Formula, Space group, Case, Theory, Remark, Theoretical band gap [eV]
ZnPdAgMg, Pmmm, -, SG4, -, 0.00
MnSr₂O₃F, P4/nmm, "(100)-oriented surface, slab thickness = 9.5 Å", HSE, not the ground state; doubtful, 1.04
SnZrS₄, -, two-dimensional (2D) nanosheet, HSE12s, -, 1.22
InV₂, I4/mmm, "(110)-oriented surface, slab thickness = 8.9 Å", HSE, -, 0.00
Mn₈N, -, "(111) surface slab, t ≈ 8 Å, outermost Mn atoms replaced with Ni", GGA-PBEsol, -, 0.00
Ag2WSe4, I-42m, -, DFT-LDA, -, 0.97
AlCu₂Ba, -, "(101̄0) surface slab, roughly 7 angstroms thick, using the ordered phase's crystallographic axes", DFT-LDA, -, 0.00
Pd₂SrSi₂, -, "(100) surface slab, t ≈ 8 Å, outermost Pd atoms replaced with Zn", HSE, -, 0.00